Simulation summary

With r²SCAN+rVV10, we obtain for Bi3Ca10Sb3 [#189] a net spin moment (with spin-orbit coupling) of 1.81 μB per formula unit.
With DFT (r2SCAN), we obtain for Ni8Ta [#139] a net spin moment (with spin-orbit coupling) of 2.48 μB per formula unit.
With DFT (r2SCAN), we obtain for Ru4Bi3SrO14 [#5] a net spin moment (with spin-orbit coupling) of 0.62 μB per formula unit.
With DFT (r2SCAN), we obtain for Ni2La7Te2 [#44] a net spin moment (with spin-orbit coupling) of 0.08 μB per formula unit.
Calculations on Np2HgRb3O9 [#164] with DFT (r2SCAN) yield a net spin moment (with spin-orbit coupling) of 0.94 μB per formula unit.
Calculations on Sn2MgBa3O9 [#164] with DFT (r2SCAN) yield a net spin moment (with spin-orbit coupling) of 2.00 μB per formula unit.
Calculations on AgBa4AsI2 [#10] with r²SCAN+rVV10 yield a net spin moment (with spin-orbit coupling) of 1.29 μB per formula unit.
With DFT (r2SCAN), we obtain for Pt2RhNi2W [#26] a net spin moment (with spin-orbit coupling) of 0.32 μB per formula unit.